- InGa3B2As6 [P3m1]: PET-OMAD-S (machine-learned potential) (remark: without LO-TO splitting) highest Γ-point phonon frequency 596 cm-1
- gamma-MoC, +0.5% uniaxial strain along [0001]: MACE-MPA-0 (machine-learned potential) strain energy per atom 0.468 meV atom⁻¹, uniaxial stress (tension positive) 2.911 GPa
- NbVGa6 [C2/m], +2.25% shear strain between [100] and [010]: MACE-MPA-0 (machine-learned potential) strain energy per atom 1.911 meV atom⁻¹, tangential stress 1.774 GPa
- Zn2SSe [P-4m2], +1.5% biaxial strain in the (100) plane: PET-MAD-S 1.6 (machine-learned potential) strain energy per atom 3.821 meV atom⁻¹, average in-plane stress (tensile positive) 1.904 GPa
- Mg4HfSiO8 [F-43m]: PBEsol cell volume per atom 10.5 A^3/atom
- Mg2Zn2SeTe3 [R3m]: PBE formation enthalpy -0.75 eV per atom
- Na6VO5 [Cmcm]: PBE+U a 10.38 Å, unit-cell edge length b 5.634 Å, lattice constant c 10.64 Å
- Mg2CdZnO4 [P4mm], -0.8% uniaxial strain along [110]: MACE-MPA-0 (machine-learned potential) (remark: without LO-TO splitting) highest Γ-point phonon frequency 530 cm-1
- Na3ZnCl5 [I4/mcm]: PBEsol formation enthalpy -1.54 eV per atom
- α-RbAlF4 [P4/mbm]: PBE formation enthalpy -3.35 eV per atom
- SnGe2Si3N8 [Pm], -2% uniaxial strain along [010]: PBE calculated direct band gap 2.289 eV
- Pb2NbSnO6 [P4/mmm]: PBE average DOS within approximately ±0.2 eV of the Fermi level 0.343 states/eV per atom